{"formula": "Bi2Sb4Se9", "sg": "P-1", "xc": "PBEsol+D3(BJ)", "remark": "doubtful: it includes the strain energy of another functional's geometry", "energy of mixing from Bi2Se3 and Sb2Se3 in the R-3m structure [meV/atom]": 3.189}